Calculated properties

| compound | space group | case | method | remark | result | experiment |
|---|---|---|---|---|---|---|
| ZnInAsTe | Pmn2₁ | - | DD-r2SCANH with spin-orbit coupling | - | excess of the least direct gap over the band gap by DD-r2SCANH 0.00 eV | - |
| ordered Ga₀.₂₅Al₀.₇₅As | I-42m | - | HSE | - | calculated least direct gap 2.08 eV | Ga0.25Al0.75As (alloy, F-43m): smallest direct gap 2.42 eV (300 K, Schottky barrier photoresponse) |
| CaCu₂V₂O₈ | P2₁/c | - | r2SCANh | - | net magnetic moment 0.0 μB per atom | - |
| Rb2Au3Ga2 | P21/c | - | r²SCAN | - | net magnetic moment 0.0 μB per atom | - |
| Cu3Au5 | P4/mmm | - | r²SCAN | - | volume 15 Å³ per atom | - |
| ordered Mg₀.₄Hg₀.₆Se | I-4m2 | - | r2SCAN+rVV10 | - | net magnetic moment 0.0 μB per atom | - |
| ScHf5N5 | C2/m | - | DFT-LDA | - | shear modulus 156 GPa; Young's modulus 388 GPa | - |
| Y₃Rh₇Ge₄ | C2/m | neutral Y vacancy, Y-rich chemical potentials | r²SCAN | - | formation energy 4.1 eV | - |
| 1T'-tantalum ditelluride(2 0 -1) slab | - | - | the study of adsorption in HSE06+D4 (starting from r2SCAN+rVV10's structures) | - | adsorption energy of H by HSE06+D4 0.27 eV | - |
| Mg₆NiO₈ | Fm-3m | substitutional Sc on the Ni site | the study of a defect (r2SCAN, along one configuration coordinate) | - | width of the defect's emission band at half its height, at 300 K 0.43 eV; defect's Huang-Rhys factor 5.7 | - |
| AuSi15B8P8 | C2 | - | r²SCAN | - | density 3.22 g/cm³; energy above competing phases 111 meV/atom; cohesive energy 4.82 eV/atom; states at Fermi level 0.10 per eV per atom | - |
| Ti₁₁Se₄(1 0 0) slab | C2/m | - | r²SCAN | perhaps lowered by a distortion | surface energy 1.5 J/m² | - |
| Co₈(BO₄)(PO₄)₃F₄ | P1 | - | r2SCAN+U | - | volume 11 Å³ per atom | - |
| CdAl₄Sb₄S | R3m | - | G0W0 with spin-orbit coupling | - | calculated band gap 1.4 eV | - |
| Nb₃AuZn | P2₁3 | - | r²SCAN | - | volume 17 Å³ per atom | - |
| HfTa₂Te₆ | P-31m | - | r2SCAN+D4 | - | bulk modulus 29 GPa | - |
| keithconnite (Pd₂₀Te₇) | - | - | r²SCAN | - | adsorption energy of O less that of CO by r2SCAN 3.43 eV | - |
| ordered Hf₂.₅Zr₁.₅N(2 0 -1) slab | C2/m | - | r²SCAN | - | work function 4.2 eV | - |
| Zn₁₂TiSi₅O₂₄ | P1 | - | r2SCANh | - | formation energy -2.3 eV per atom | - |
| cadmium polonide(1 1 0) slab | F-43m | - | r²SCAN | - | surface energy 0.2 J/m² | - |
| ordered Mg₀.₂Cd₀.₈Te(11-20) slab | P3m1 | - | r2SCAN+rVV10 | - | surface energy 0.4 J/m² | - |
| CdAu₂GeTeSe₃ | Cm | - | r2SCAN+rVV10 | - | net magnetic moment 0.0 μB per atom | - |
| Mg6SiO8 | Fm-3m | - | r²SCAN | - | density 3.50 g/cm³; energy above competing phases 45 meV/atom; cohesive energy 5.49 eV/atom | - |
| Ba₂Zn(PO₄)₂ | P2₁/c | - | an optimally tuned hybrid (PBE-based) | - | tuned share of exact exchange at short range 34.5 %; spread of the Wannier function that it's tuned on 1.21 Å² | - |